compound & space group & system & theory & MFA Néel temperature from force-theorem Jij [K] \\
\hline
Ca₂CoO₄ & I4/mmm & transition: Néel & PBE force theorem, mean field & 716 \\